Computed values

Formula	System	Functional	Remark	⟨ICOHP⟩ of the H–Ir bonds of an fcc-site H adatom bonded to 3 Ir [eV]	Mean ICOBI per H–Ir bond for H adsorbed in an fcc hollow and coordinated to 3 Ir
H-adsorbed Ir(111) (θ = 15.7 H/nm², initially adsorbate-free surface)	0.76 nm² cell	r²SCAN+rVV10	from a provisional projection	-1.65	0.22